We ran r2SCAN+D4 on ZnMgTe$_{2}$ (#115) ((001) biaxial strain, ε = -2.25%) and found that its E$_{strain}$ is 5.382 meV per atom and its mean in-plane stress (negative in compression) is -1.281 GPa.
We ran HSE06 hybrid DFT on orthorhombic Cu$_{3}$Ge ((010) biaxial strain, ε = +3%) (remark: doubtful) and found that its E$_{strain}$ is 14.55 meV per atom.
When K$_{3}$F$_{2}$Br (#71) (uniaxially strained by +4.5% along [100]) is calculated with SG4, the E$_{strain}$ is 2.622 meV per atom and the stress along the uniaxial loading direction (positive for tension) is 0.810 GPa.
When α-PbO2-type GeO2 (Pbcn) (+3% shear strain between [010] and [100]) is calculated with rigid-ion Morse (force field), the E$_{strain}$ is 3.173 meV per atom and the stress in shear is 3.613 GPa.
When Be$_{4}$CsP$_{3}$ (#123) (uniaxially strained by +1% along [100]) is calculated with LAK, the E$_{strain}$ is 0.824 meV per atom and the stress along the uniaxial loading direction (positive for tension) is 1.548 GPa.
When Al$_{2}$Mg$_{2}$Te$_{4}$Se (#164) (uniaxially strained by +0.5% along [1-100]) is calculated with r2SCAN+rVV10, the E$_{strain}$ is 0.143 meV per atom and the stress along the uniaxial loading direction (positive for tension) is 0.309 GPa.
When B$_{5}$N$_{2}$P$_{2}$As (#119) (-3% [001] uniaxial strain, lateral dimensions fixed) is calculated with GFN1-xTB (tight binding), the E$_{strain}$ is 11.18 meV per atom and the stress along the uniaxial loading direction (positive for tension) is -12.40 GPa.
We ran GGA-PBEsol on SiSn (P-6m2) (+2% biaxial strain in the (0001) plane) and found that its E$_{strain}$ is 9.014 meV per atom and its mean in-plane stress (negative in compression) is 2.590 GPa.